Simulation summary

NV⁻ in 3C-SiC with cap Sn at (−2, −2, +2)% strain by ΔSCF r²SCAN with Berry-phase dipoles → z component of the Stark dipole 0.341 D